{"formula": "F-covered amorphous SiO2 (4.1 F atoms/nm²)", "case": "ligand transfer F* + BBr3 → Br* + BFBr2, which hands Br to a top Si atom (originally bonded to 3 O and 1 F), periodic surface cell, 1.45 nm² in area", "xc": "rev-vdW-DF2//r2SCAN+rVV10", "remark": "not checked against measurements; one patch of a glass that a learned potential made; the surface is metastable, as it has a lower form", "adsorption energy before reaction (negative if bound) [eV]": -0.42, "energy of the separated products relative to the separated reactants [eV]": -0.04, "reaction energy with products still adsorbed, relative to the separated reactants [eV]": -0.27, "energy change on desorption of the gaseous product [eV]": 0.23}
{"formula": "(2×1) Ge(100) with Cl on every dimer atom, one each", "case": "etch step (*Ge)2(*GeCl)GeCl + Br(g) → (*Ge)2GeBrCl + *GeCl• (Br• breaking the Ge-Ge dimer bond), periodic surface cell, 1.28 nm² in area", "xc": "HSE06-D3(BJ)//r2SCAN+rVV10 with a ωB97M-V cluster correction", "remark": "not checked against measurements; without the halogen atom's spin-orbit coupling", "adsorption energy before reaction (negative if bound) [eV]": -0.18, "energy of the product relative to the separated reactants [eV]": -1.18}